According to DFT-PBE, Fe4Ir2GaAs (P-4m2) has a density of 11.89 g/cm³, an energy above competing phases of 130 meV/atom, a cohesive energy of 5.06 eV/atom and a states at Fermi level of 0.48 per eV per atom.